First-principles data

At the PBEsol ΔSCF on r2SCAN geometries level, an aluminum substitutional on zinc complexed with a copper substitutional on zinc in ZnO (zinc oxide) (charge 0, atom: Al with 4 O at 1.75 to 1.80 Å, part of the defect) (remark: such values missed their lab check, which had only other elements) shows an Al 2p binding energy minus that of aluminum substituting for zinc in charge state +1 of -0.58 eV.